Simulation summary

TaNbC2 (P-6m2) by r²SCAN => N(E) within ~0.2 eV of EF 0.416 states/eV per atom, mean carrier speed at the Fermi energy 6.376 10⁵ m/s
MgGeAs2 (magnesium germanium diarsenide) (P3m1) by r²SCAN => N(E) within ~0.2 eV of EF 0.170 states/eV per atom, mean carrier speed at the Fermi energy 2.535 10⁵ m/s
ScIrSi3 (I4mm), +3% uniaxial strain parallel to [110] by GGA-PBE => N(E) within ~0.2 eV of EF 0.313 states/eV per atom, ΔE vs. the undeformed cell 4.107 meV/atom, uniaxial stress σ (positive in tension) 2.751 GPa
MnPdPtNi (Pmmm) by GGA-PBE (remark: doubtful) => N(E) within ~0.2 eV of EF 0.901 states/eV per atom, mean carrier speed at the Fermi energy 3.131 10⁵ m/s, spin polarization P close to the Fermi level -8.44 %
NbMoSe4 (P-6m2), -1.2% (0001) biaxial strain by WC (remark: doubtful: the differences between the cells may be largely numerical noise or rounding) => N(E) within ~0.2 eV of EF 0.472 states/eV per atom
AgCuAl (P3m1) by LAK => N(E) within ~0.2 eV of EF 0.279 states/eV per atom, mean carrier speed at the Fermi energy 9.825 10⁵ m/s
Fe4RhCo3 (P4/mmm), -1.2% (001) biaxial strain by GGA-PBEsol => N(E) within ~0.2 eV of EF 0.810 states/eV per atom, spin polarization P close to the Fermi level -61.05 %, largest on-site spin moment 2.809 μB, ΔE vs. the undeformed cell 2.223 meV/atom, avg. in-plane stress (+ = tension) -2.586 GPa
InGa3N3Sb (Pmm2) by PBE+D3(BJ) => N(E) within ~0.2 eV of EF 0.136 states/eV per atom